First-principles data

Mn3CrTe6 in P-31c, #163 by r2SCAN meta-GGA => magnetocrystalline anisotropy field from self-consistent r2SCAN calculations 4.4 T, self-consistent r2SCAN magnetic hardness parameter 1.81, upper bound on (BH)_max from self-consistent r2SCAN 88 kJ/m³, magnetisation μ_0M computed with the r²SCAN functional 0.67 T
Al4Mo6O15 in R-3c, #167 by r2SCAN+U => calculated smallest valence-to-conduction band separation at the same k-point 2.96 eV
Ag4RuO5 in P-1, #2 by r2SCAN meta-GGA => average volume per atom 13.7 Å³/atom
SbTe3 in R-3m, #166 by r2SCAN+rVV10 => mass per unit volume 6.35 g/cm^3, energy relative to the most stable decomposition products 26 meV/atom, cohesive energy of the solid 2.63 eV atom⁻¹
CsRuO4Cl in F-43m, #216, NM calculation by r2SCAN meta-GGA => calculated smallest valence-to-conduction band separation at the same k-point 1.03 eV
NiHfS3 in R-3m, #166 by r2SCAN+rVV10 => mass per unit volume 5.61 g/cm^3, energy relative to the most stable decomposition products 47 meV/atom, cohesive energy of the solid 5.40 eV atom⁻¹, DOS at E_F 0.34 per eV per atom
cesium hexafluorosilicate(111) surface in Fm-3m, #225 by r2SCAN meta-GGA => E_vac − E_VBM 7.80 eV
LuCr2Zn4(110) surface in I4/mmm, #139 by r2SCAN meta-GGA => surface energy 1.53 J m⁻²
CrRh2Pt in P4/mmm, #123 by r2SCAN meta-GGA => mass per unit volume 13.44 g/cm^3, energy relative to the most stable decomposition products 1 meV/atom, cohesive energy of the solid 5.25 eV atom⁻¹, DOS at E_F 1.00 per eV per atom
Co5Ni3 in Pm-3m, #221 by r2SCAN meta-GGA => B_0 215 GPa
SrCa4Si2 in Pmc21, #26 by r2SCAN meta-GGA => average volume per atom 31.4 Å³/atom
Ti4Cr2InGe in P-4m2, #115, double counting: fixed, bands: pbesol, kelvin: 600 by PBEsol+DMFT at 600 K with a fixed double counting => proportion of states on the magnetic ions at the poorer edge of the DMFT band gap, defined as 0 if the gap is absent or set by a broad band 0.00 %
CsAuSn2 in Fd-3m, #227 by r2SCAN meta-GGA => mass per unit volume 6.81 g/cm^3, energy relative to the most stable decomposition products 27 meV/atom, cohesive energy of the solid 2.95 eV atom⁻¹, DOS at E_F 0.25 per eV per atom
CaCrSb in P4/nmm, #129 by r2SCANh => magnetization M 0.00 μB per atom
BaSr3Pt5 in Amm2, #38 by r2SCAN meta-GGA => average volume per atom 25.6 Å³/atom
YNi2Al2Si in P6/mmm, #191 by r2SCAN meta-GGA => average volume per atom 15.0 Å³/atom